Calculated properties

Compound, Case, Functional, Remark, ΔE_rxn (to adsorbed products) [eV]
Ru(0001) with 6.0 Cl per nm² on its terrace, "etch step *RuCl2 + *Cl → RuCl3(g) (the Ru is an adatom, and takes Cl from the terrace), 1.01 nm² cell", RPBE//r2SCAN+rVV10, not checked against measurements; the product is barely a minimum, 0.11